{"formula": "Ca-doped polar orthorhombic (Pca2_1) ZrO2 with Ca on 3.12% of cation sites, compensating vacancies on 1.56% and uncompensated vacancies on 1.56% of the O sites", "case": "σ = 0, one Zr31CaO62 SQS supercell, coherent polarization reversal with polar/spacer layer exchange", "xc": "HSE06 on r2SCAN+rVV10 geometries", "calculated bandgap energy (at the transition state) [eV]": 2.10}
{"formula": "anatase TiO2 with 1 Ge for Ti in 8 formula units", "case": "stress-free, space group P-42m", "xc": "DD-PBE0 on r2SCAN+rVV10 geometries", "remark": "not checked against measurements", "calculated bandgap energy [eV]": 3.49}
{"formula": "vacancy-compensated N-doped Hf0.5Zr0.5O2 (monoclinic, P21/c) with 9.38% N on anion sites and 4.69% vacancies on O sites", "case": "zero external stress, random alloy modelled by one Hf16Zr16O55N6 SQS", "xc": "r2SCAN meta-GGA", "remark": "not checked against measurements", "calculated bandgap energy (counting any defect levels) [eV]": 3.75}
{"formula": "zinc and molybdenum co-doped AlN, hexagonal BN-like polymorph with planarity enforced, 6.25% and 2.08% of cation sites respectively", "case": "zero external stress, random alloy modelled by one Al44Zn3MoN48 SQS", "xc": "DFT (PBEsol)", "remark": "the same calculation in HSE06 missed its lab check", "calculated bandgap energy (counting any defect levels) [eV]": 0.61}
{"formula": "AlN with 16.7% cation-site Nd doping in the layered-hexagonal (h-BN-type) phase, layers held planar", "case": "zero external stress, random alloy modelled by one Al40Nd8N48 SQS", "xc": "HSE06 on r2SCAN+rVV10 geometries", "remark": "this method missed its lab check; 4f levels left out", "calculated bandgap energy (counting any defect levels) [eV]": 3.02}
{"formula": "Hf-doped layered hexagonal Al0.67Sc0.33N with charge-compensating cation vacancies (Hf on 18.8%, vacancies on 6.25% of cation sites), layers held flat", "case": "zero external stress, random alloy modelled by one Al20Sc16Hf9N48 SQS", "xc": "DFT (PBEsol)", "remark": "the same calculation in HSE06 missed its lab check", "calculated bandgap energy (counting any defect levels) [eV]": 1.28}
{"formula": "wurtzite GaN with La on 8.33% of the cation sites", "case": "stress-free, one quasi-random Ga44La4N48 cell, lowest unconstrained path found for polarization reversal in 48 formula units", "xc": "HSE06 on r2SCAN+rVV10 geometries", "calculated bandgap energy (at the transition state) [eV]": 2.71}
{"formula": "anatase TiO2:Ga,P (1 Ga and 1 P at Ti sites, 8-formula-unit cell)", "case": "lowest in energy of the arrangements tried, cell shape and volume relaxed, space group P1", "xc": "HSE06 on r2SCAN+rVV10 geometries", "remark": "not checked against measurements", "calculated bandgap energy [eV]": 3.61}